DFT results

α-cristobalite SiO2(101) with 4.9 single silanols per nm², surface O atom (bonded to Si, and to Si of the adsorbate; 0.3 Å below the adsorbate-free surface's top heavy atom) beside the adsorbed product of the step O-SiH3* + O3 → O-SiH2(OOOH)* (earlier: SiH3(NiPr2) binds at O-H and loses NiPr2 as HNiPr2), coverage 0.61 per nm² by r2SCAN+rVV10 (remark: the product may have lower forms) → O-Si bond distance 1.62 angstrom, O–Si(ads) bond length 1.63 angstrom